At the r2SCAN+rVV10//rev-vdW-DF2 level, SiH3CH3(ads) → SiH2CH3(ads) + H(ads) on Si-terminated IrSi(011), axes b < a < c, at an F precoverage of 5.1 nm⁻² (1.57 nm² cell) (remark: the same calculation in rev-vdW-DF2 missed its lab check on clean surfaces' barriers; any barrier to entering the layer is left out) shows an apparent activation energy relative to the gas-phase reactant of -0.78 eV.

According to LAK on r2SCAN geometries, an O atom (bonded to 3 Ga; 2.76 Å from the defect) at an O vacancy (charge +2; the missing O was bonded to 2 Ga and 1 Zn; nearest metals Ga at 2.0 Å, Zn at 2.2 Å, Ga at 2.2 Å, Ga at 2.9 Å and Ga at 2.9 Å) in amorphous In-Ga-Zn oxide (In:Ga:Zn = 1:3:2) (remark: such values missed their lab check; a learned potential made the glass) has a C_Q (e²qQ/h) of ¹⁷O of 5.66 MHz.

According to r²SCAN, an O atom (neighbours Ga at 1.90 Å (which has 3 O), Ga at 2.02 Å (5 O), Ga at 2.04 Å (4 O), Zn at 2.06 Å (4 O); 3.06 Å from the defect) at an O vacancy holding one H (charge 0; as H on metal; the missing O was bonded to 1 Ga and 3 Zn; nearest metals Zn at 1.8 Å, Zn at 2.0 Å, Ga at 2.2 Å, Zn at 2.5 Å and Zn at 3.2 Å) in amorphous multicomponent oxide with In, Ga and Zn cations in a mole ratio of 1:3:6 (remark: a learned potential made the glass; this form is never the stable one in HSE06) has a s-orbital spin population in the atom's PAW sphere of 0.008 electrons and an atomic p spin population (PAW sphere) of 0.047 electrons.

According to ωB97M-V/SMD//B3LYP-D4, the intermediate in the aqueous cleavage of the In-O bond of In(OH)2(H2O)-OSn(OH)3 (a cluster model of an oxide of In, Ga, Zn or Sn, such as IGZO or ITO) by H2O2 (keeping its O-O bond) (3 further explicit waters, etchant at 1 mol/L, a path on which the metal first binds the new group; at this point: with the bond whole and a new group other than water on the metal) has a Wiberg bond index of the In–O bond to the leaving group of 0.37, an IAO charge on the central In atom of 1.59 e and an IAO partial charge of the leaving oxygen atom of -0.88 e.

At the optB86b-vdW level, PtSSe(S-Pt-Se)/PtSe2 in AbC CbA stacking, PtSSe on top and its atoms listed from the bottom (sites lettered from the bottom, anions in capitals, strained to a common lattice) (remark: not checked against measurements; sensitive to the choice of valence shells) shows a stacking energy ΔE_stack relative to the AbC AcB registry of 123.19 meV per unit cell and a d_int (distance between the layers' facing atomic planes) of 3.663 Å.

According to HSE06-D3(BJ)//r2SCAN+rVV10, the reaction O-La(iPrCp)2* + H2O + H2O → O-La(iPrCp)(OH)* + iPrCpH + H2O (co-reactant's ligand exchange; following O-H* + La(iPrCp)3 → O-La(iPrCp)2* + iPrCpH; the grafted La is bonded to two O and two OH of the surface) on α-cristobalite SiO2(101) with 4.9 single silanols per nm² (1.63 nm² cell) has a theoretical energy gap of the unreacted thin slab including surface states of 4.52 eV, an E_HOMO − E_vac of the slab before the reaction step of -5.82 eV, an E_LUMO of the slab vs. vacuum (before the step) of -1.30 eV, a theoretical thin-slab E_g at the TS including surface states of 4.58 eV, a theoretical thin-slab band gap including surface states after the reaction and removal of any gaseous product of 4.63 eV and a highest occupied orbital energy E_HOMO of the reacted slab (vacuum level at zero, any gaseous product desorbed) of -5.86 eV.

At the PBE0-D3(BJ)//ωB97X-D3(BJ) level, the oxidative addition reaction Ru(CO)4 + H2S → RuH(SH)(CO)4 in the gas phase (remark: the same calculation in ωB97M-V missed its lab check on transition metals' reaction enthalpies) shows an enthalpy change from reactants to products at 298 K of -112.3 kJ mol⁻¹.

At the r²SCAN level, a Zn atom (bonded to 5 O; 3.16 Å from the defect) at an O vacancy (charge 0; the missing O was bonded to 3 Ga; nearest metals Ga at 1.5 Å, Ga at 1.8 Å, Ga at 2.4 Å, Zn at 3.2 Å and Ga at 3.5 Å) in amorphous Ga-Zn oxide (Ga:Zn = 5:1) (remark: not checked against measurements; a learned potential made the glass; with the core hole its sign may differ) shows a Zn 1s binding energy shift in the initial-state approximation, relative to the Zn mean in the pristine film of 0.02 eV and a change in the atom's initial-state Zn 1s binding energy on introducing the defect of 0.12 eV.